First-principles data

At the PW91 level, a 2D sheet of HgCaCl$_4$ shows an electron affinity of 5.2 eV.

According to Stillinger-Weber (force field), ordered ZnS$_{0.5}$Se$_{0.5}$ [P-4m2, No. 115] (under biaxial strain of +0.8% in the (110) plane) (remark: without LO-TO splitting) has a highest zone-center phonon of 438 cm-1.